{"compound": "Ag4Au10HfZr", "space_group": "Cmmm", "method": "r2SCAN", "remark": "doubtful: it includes the strain energy of another functional's geometry", "ZrAu5Ag2–HfAu5Ag2 mixing energy (I4/mmm endmembers as reference) [meV atom⁻¹]": 0.107}